Task: estimate the r2SCAN+U result for NpRb2Br2Cl4 (I4/mmm, tetragonal).
Answer: formation energy -2.11 eV per atom

Task: estimate the DFT (r2SCAN) result for Zn11Y (I41/amd, tetragonal).
Answer: formation energy -0.23 eV per atom

Task: estimate the DFT (r2SCAN) result for Pt3NiFe4 (C2/m, monoclinic).
Answer: formation energy -0.28 eV per atom

Q: What does DFT (r2SCAN) give for NbSrGe3 (P63/mmc, hexagonal)?
A: The formation energy is -0.48 eV per atom.

Task: estimate the r2SCAN+rVV10 result for InY4Te3 (Cmmm, orthorhombic).
Answer: formation energy -1.35 eV per atom

Q: What does r2SCAN+rVV10 give for Bi4Sc3Ca2 (P21/c, monoclinic)?
A: The formation energy is -0.92 eV per atom.

Q: What does DFT (r2SCAN) give for Zn2Pd3La2 (C2/m, monoclinic)?
A: The formation energy is -0.67 eV per atom.

Task: estimate the DFT (r2SCAN) result for Mo5Fe (Cmmm).
Answer: formation energy 0.10 eV per atom